| formula | space group | method | Reuss bulk modulus at 300 K by r2SCAN [GPa] | experiment |
|---|---|---|---|---|
| scheelite calcium tungstate | - | r²SCAN, Reuss's bound at 300 K | 79 | bulk modulus 77.28 GPa (tetragonal, 295 K, Hill average of measured adiabatic single-crystal elastic constants) |
| Ag3SO4 | Fm-3m | r²SCAN+D4, Reuss's bound at 300 K | 71 | - |